Simulation summary

Q: What does MACE-MPA-0 (machine-learned potential) give for rhombohedral NbAu2Ag in R3m, rhombohedral?
A: The lowest Γ-point phonon frequency excluding acoustic modes (imaginary reported as negative) is 45.98 cm-1.

Q: What does HSE06+D3(BJ) give for a neutral S vacancy (site 2 of 7) in monoclinic TaW3S7Se in Cm, monoclinic (24-atom cell)?
A: The electronic density of states near the Fermi level (within about 0.4 eV) is 0.211 states/eV per atom.

Task: estimate the HSE06 result for the orthorhombic ordered LaP0.2As0.8(010) surface in Immm, orthorhombic (12.2 Å film) (remark: doubtful: this k-mesh is coarse for a metal).
Answer: conduction band minimum below the vacuum level 3.76 eV

Q: What does vdW-DF2 give for a neutral Rh antisite on the Ni site in tetragonal YRhNiB2C in I-4m2, tetragonal (30-atom cell, from the pure elements) (remark: doubtful: it includes the strain energy of another functional's geometry)?
A: The formation enthalpy is 0.50 eV.

Q: What does HSE06 give for a neutral Mg antisite on the Co site (4-fold site) in hexagonal MgCo6SbAs3 in P-6m2, hexagonal (33-atom cell, from the pure elements) (remark: doubtful: it includes the strain energy of another functional's geometry)?
A: The formation enthalpy is 0.56 eV.

Q: What does MS1 give for tetragonal ZnSiSb2 in I-42d, tetragonal?
A: The electron effective mass is 0.16 m_0.

Q: What does r2SCAN give for rhombohedral Li5Tl2 in R-3m, rhombohedral?
A: The electronic density of states near the Fermi level (within about 0.4 eV) is 0.331 states/eV per atom.

Task: estimate the LDA result for tetragonal Zr5Ru4Ni in P4/mmm, tetragonal (remark: doubtful: it includes the strain energy of another functional's geometry).
Answer: formation energy per atom -0.57 eV/atom

Q: What does HSE12 give for the (100) surface of CsCaMnCl6 in C2 (6.9 Å film)?
A: The net spin moment is 0.44 μB/atom.

Task: estimate the MACE-MPA-0 (machine-learned potential) result for C substituting for P (site 4 of 5) in In5GaP5As in P3m1 (1 in 20).
Answer: substitutional energy 2.69 eV

Task: estimate the vdW-DF-cx result for the (110) surface of La2Ti2O7 in C2/m (5.8 Å film).
Answer: conduction band minimum below the vacuum level 2.03 eV

Q: What does PET-OMAD-S (machine-learned potential) give for monoclinic Al2B4AsP3Sb2 in Cm, monoclinic?
A: The formation energy per atom is 0.01 eV/atom.

Task: estimate the HSE06 result for orthorhombic W2Mo4AlGa in Pmmm, orthorhombic.
Answer: computed band gap E_g 0.00 eV

Task: estimate the PBEsol result for hexagonal Ti3Ir2Ge3 in P-62m, hexagonal.
Answer: formation energy per atom -0.68 eV/atom

Q: What does r2SCAN give for orthorhombic Ti6MoCo5 in Cmmm, orthorhombic?
A: The volume is 13.3 Å3/atom.

Task: estimate the r2SCAN+rVV10 result for a Se-for-S substitution (site 1 of 3) in β-In2S3 (1 in 24).
Answer: substitutional energy 0.41 eV

Q: What does PBEsol give for a neutral As antisite on the Sb site in orthorhombic Cs4Au2AsSb in Amm2, orthorhombic (32-atom cell, from the pure elements)?
A: The formation enthalpy is 0.08 eV.

Q: What does N12 give for the rhombohedral Sc4Pd2AgIn(10-10) surface in R-3m, rhombohedral (6.8 Å film)?
A: The electronic density of states near the Fermi level (within about 0.2 eV) is 0.822 states/eV per atom.

Q: What does PBEsol give for orthorhombic Hf2ZrPt3Al3 in Amm2, orthorhombic (remark: doubtful: the cell and its end members may not have kept one structure)?
A: The HfPtAl–ZrPtAl mixing energy (P-62m endmembers as reference) is -0.264 meV atom⁻¹.

Task: estimate the PET-OMAD-S (machine-learned potential) result for an I-for-Se substitution in tetragonal Sc5CSe4 in I4/m, tetragonal (1 in 12).
Answer: substitutional energy 2.24 eV

Task: estimate the PBEsol+DMFT result for a Mg-for-Mn substitution in L12 MnNi3 in Pm-3m, cubic (11.1% Mg).
Answer: maximum dynamically screened moment of a d shell in the paramagnetic state 3.332 μ_B and max. d-shell μ_inst 3.537 μ_B

Task: estimate the SevenNet-l3i5 (machine-learned potential) result for cubic Ta3V5Mo4Os4 in P-43m, cubic.
Answer: incompressibility 224 GPa

Task: estimate the PBEsol result for the neutral B interstitial in rhombohedral Ca2Rh3As in R-3m, rhombohedral (24-atom cell, from the pure elements).
Answer: formation enthalpy 1.48 eV

Q: What does PBEsol give for the (110) surface of Gd2AgZn in P4/mmm (7.6 Å film)?
A: The work function is 3.33 eV.

Task: estimate the PBEsol result for trigonal PdTl2F6 in P-3m1, trigonal.
Answer: elastic tensor component C13 18.51 GPa, elastic tensor component C33 33.52 GPa, elastic tensor component C44 6.86 GPa, Poisson's ratio (Hill) 0.355, longitudinal wave velocity of the polycrystalline aggregate 2.341 km/s and polycrystalline transverse sound velocity 1.111 km/s

Task: estimate the HSE06 result for orthorhombic MgCN2 in Pnma, orthorhombic.
Answer: computed largest eigenvalue gap in the neighborhood of the Fermi level 5.779 eV and computed gap between the highest occupied and lowest unoccupied levels 5.779 eV

Q: What does HSE06 give for a Br-for-Te substitution (site 1 of 2) in rhombohedral Y8GeP3Te4 in R-3m, rhombohedral (1 in 8)?
A: The electronic density of states near the Fermi level (within about 0.4 eV) is 0.296 states/eV per atom.

Task: estimate the OFR2 result for a Sb-for-Mn substitution in G-phase MnAl12 (1 in 4) (remark: doubtful: it includes the strain energy of another functional's geometry).
Answer: substitutional energy 4.56 eV

Q: What does SG4 give for orthorhombic AgNbS3 in Cmcm, orthorhombic?
A: The computed band gap E_g is 0.00 eV.

Task: estimate the optB88-vdW result for a (110)-oriented film of MgIr4 (about 13 Å thick ({210} on the underlying cubic axes), with Pt for the outermost Ir).
Answer: computed band gap E_g 0.00 eV

Q: What does SevenNet-0 (machine-learned potential) give for the cubic TiMnCoGe(110) surface in F-43m, cubic (4.1 Å film)?
A: The surface energy is 1.45 J/m^2.

Task: estimate the MEAM (force field) result for monoclinic Ni2MnFe in C2, monoclinic.
Answer: polycrystalline transverse sound velocity 2.763 km/s and Debye temperature (elastic) 407.8 K